Q: What does PBE give for the (001) face of KTh2Te6 [Amm2]?
A: The E_surf is 0.18 J/m2.

Task: estimate the r2SCAN+rVV10 result for Cs2CaSnCl6 [Fm-3m].
Answer: formation enthalpy -2.18 eV per atom